Computed values

r²SCAN+rVV10 run on AlGa₂N₂P (space group P3m1) finished: D(E) averaged from about 0.2 eV below to about 0.2 eV above EF = 0.060 states/eV per atom
PBEsol run on Pt₈Zr (space group I4/mmm) finished: D(E) averaged from about 0.2 eV below to about 0.2 eV above EF = 0.910 states/eV per atom
r2SCAN run on AlB2-type TaB2 (space group P6/mmm), +2.4% shear strain between [0001] and [11-20] finished: D(E) averaged from about 0.2 eV below to about 0.2 eV above EF = 0.320 states/eV per atom, average Fermi velocity = 9.057 10⁵ m/s, E(ε) − E(0) = 3.742 meV atom⁻¹, shear stress τ = 5.271 GPa
LDA run on CaAgZnSi2 (space group I-4m2) finished: D(E) averaged from about 0.2 eV below to about 0.2 eV above EF = 0.201 states/eV per atom
WC run on Zr2AuGa3 (space group R-3m) finished: D(E) averaged from about 0.2 eV below to about 0.2 eV above EF = 0.522 states/eV per atom
PBEsol run on Ti₂VC₂ (space group P6₃/mmc), at the lattice parameters of HfTi₂C₂ finished: D(E) averaged from about 0.2 eV below to about 0.2 eV above EF = 0.489 states/eV per atom
HSE12 run on YTi2Ir2 (space group I4/mmm) finished: D(E) averaged from about 0.2 eV below to about 0.2 eV above EF = 0.677 states/eV per atom
optB88-vdW run on Hg7In (space group Fm-3m) finished: D(E) averaged from about 0.2 eV below to about 0.2 eV above EF = 0.203 states/eV per atom
PBEsol run on AgPd₂RhMg₄ (space group R3̄m), +3% biaxial strain parallel to (112̄0), zero out-of-plane strain finished: D(E) averaged from about 0.2 eV below to about 0.2 eV above EF = 0.431 states/eV per atom, E(ε) − E(0) = 18.48 meV atom⁻¹, avg. in-plane stress (+ = tension) = 5.868 GPa
HSE06 run on SnCdLi₂ (space group F4̄3m) finished: D(E) averaged from about 0.2 eV below to about 0.2 eV above EF = 0.036 states/eV per atom
LDA (VWN) run on Pt₇Mn (space group I4/mmm), +1.5% strain applied along the [110] axis finished: D(E) averaged from about 0.2 eV below to about 0.2 eV above EF = 1.169 states/eV per atom, spin polarisation near the Fermi level = 25.01 %, largest atomic spin magnetic moment = 3.554 μ_B
optB88-vdW run on In₂ZnTa (space group P4/mmm) finished: D(E) averaged from about 0.2 eV below to about 0.2 eV above EF = 0.653 states/eV per atom, average Fermi velocity = 4.923 10⁵ m/s
PBEsol run on AuV₄AsO₂ (space group P6̄m2), at the lattice parameters of Ti₄AuAsO₂ finished: D(E) averaged from about 0.2 eV below to about 0.2 eV above EF = 1.133 states/eV per atom
rMS-RPBEl run on IrFe₃Si₄ (space group R3) finished: D(E) averaged from about 0.2 eV below to about 0.2 eV above EF = 0.726 states/eV per atom, spin polarisation near the Fermi level = -36.77 %, largest atomic spin magnetic moment = 1.026 μ_B
r2SCAN run on ScVIr6 (space group P4/mmm), +2.25% shear strain between [100] and [001] finished: D(E) averaged from about 0.2 eV below to about 0.2 eV above EF = 0.727 states/eV per atom, E(ε) − E(0) = 5.376 meV atom⁻¹, shear stress τ = 5.260 GPa
PBEsol run on Ni₃ZnS₄ (space group P4̄3m) finished: D(E) averaged from about 0.2 eV below to about 0.2 eV above EF = 0.857 states/eV per atom, GH = 24.34 GPa, Hill Young's modulus EH = 63.23 GPa, c11 = 90.24 GPa, c12 = 33.45 GPa, c44 = 21.96 GPa
WC run on Ni₃Cu₃Mo₂ (space group P6̄m2), +3.6% shear, axes [0001] and [112̄0] finished: D(E) averaged from about 0.2 eV below to about 0.2 eV above EF = 1.310 states/eV per atom
HSE06 run on Fe3Co4Si2 (space group P-3m1) finished: D(E) averaged from about 0.2 eV below to about 0.2 eV above EF = 0.170 states/eV per atom, spin polarisation near the Fermi level = 18.04 %, largest atomic spin magnetic moment = 3.313 μ_B
LDA run on Si₂Te₃ (space group P3̄1m) finished: D(E) averaged from about 0.2 eV below to about 0.2 eV above EF = 0.377 states/eV per atom
OFR2 run on Y3P2 (space group R-3m) finished: D(E) averaged from about 0.2 eV below to about 0.2 eV above EF = 0.727 states/eV per atom
r2SCAN run on ZnZr₄Hf (space group P4/mmm), +0.75% (100) biaxial strain finished: D(E) averaged from about 0.2 eV below to about 0.2 eV above EF = 1.243 states/eV per atom, E(ε) − E(0) = 1.083 meV atom⁻¹, avg. in-plane stress (+ = tension) = 1.129 GPa
SCAN+rVV10 run on NiRhV₂ (space group P4/mmm) finished: D(E) averaged from about 0.2 eV below to about 0.2 eV above EF = 1.076 states/eV per atom, average Fermi velocity = 3.372 10⁵ m/s
r²SCAN+SOC run on UPb2 (space group Cmmm) finished: D(E) averaged from about 0.2 eV below to about 0.2 eV above EF = 0.663 states/eV per atom, largest atomic spin magnetic moment = 2.600 μ_B, maximum absolute m_orb over all atomic sites = 1.474 μ_B
LDA run on Pb₂Y (space group Cmcm) finished: D(E) averaged from about 0.2 eV below to about 0.2 eV above EF = 0.517 states/eV per atom